First-principles data

- CsCuPaTe3 [Cmcm, No. 63]: HSE calculated smallest direct gap 1.82 eV
- Mn7F16 [R-3, No. 148]: HSE calculated smallest direct gap 1.89 eV